Calculated properties

[r2SCAN] SrZn3Al4 (P4/mmm, No. 123): elastic constant (C11) = 124 GPa, elastic constant (C12) = 27.4 GPa, elastic constant (C13) = 45.0 GPa, elastic constant (C33) = 125 GPa, elastic constant (C44) = 53.5 GPa, elastic constant (C66) = 38.1 GPa
[r2SCAN] Fe3Sb (Fm-3m, No. 225): elastic constant (C11) = 146 GPa, elastic constant (C12) = 127 GPa, elastic constant (C44) = 84.9 GPa
[r2SCAN] SrPd2Zn5 (Immm, No. 71): elastic constant (C44) = 16.0 GPa, elastic constant (C55) = 20.0 GPa, elastic constant (C66) = 25.8 GPa
[r2SCAN+rVV10] Sn3SbSe6 (P21/m, No. 11): elastic constant (C11) = 32.9 GPa, elastic constant (C12) = 28.8 GPa, elastic constant (C13) = 26.3 GPa, elastic constant (C22) = 85.3 GPa, elastic constant (C23) = 20.5 GPa, elastic constant (C33) = 34.2 GPa